| Crystal | Symmetry | Method | Result |
|---|---|---|---|
| Ag1 Cr1 Se4 Zr1 | Imma, no. 74 | HSE | calculated bandgap energy 0.97 eV |
| Ge1 Pd1 Ti6 | Pm-3, no. 200 | r²SCAN | stiffness coefficient c$_{11}$ 231 GPa; stiffness coefficient c$_{12}$ 89.6 GPa; stiffness coefficient c$_{44}$ 57.1 GPa |
| Co9 Fe1 Nb2 | P4/mmm, no. 123 | r²SCAN | μ_Nb -0.31 μ_B; μ_Fe 3.00 μ_B |
| I1 O2 Pb1 Sb1 | Cmcm, no. 63 | r²SCAN | distance between the nearest antimony and oxygen atoms 2.12 angstrom; distance between the nearest lead and oxygen atoms 2.55 angstrom; distance between the nearest lead and iodine atoms 3.40 angstrom |